DFT results

| compound | symmetry | theory | remark | heat of formation [eV atom⁻¹] |
|---|---|---|---|---|
| monoclinic Na4Ni5Pd intermetallic | Cm | r2SCAN | doubtful | 0.31 |